DFT results

A Ga atom (bonded to 4 O; 3.35 Å from the defect) at an O vacancy holding two H (charge +2; as one H on metal and a hydroxyl; the missing O was bonded to 2 In and 2 Zn; nearest metals Zn at 1.9 Å, Zn at 2.0 Å, In at 2.3 Å, In at 2.7 Å and Ga at 3.5 Å) in low-density a-InGaZnO4 (ρ = 5.24 g/cm³) was studied in r²SCAN (remark: not checked against measurements; a learned potential made the glass; without the cell's charged background, about 0.2 eV higher per unit of positive charge; with the core hole its sign may differ), where its Ga 1s binding energy shift without final-state effects, relative to the Ga average in the defect-free film equals 0.02 eV and its Ga 1s binding energy shift in the initial-state approximation, relative to the same atom without the defect equals 0.05 eV.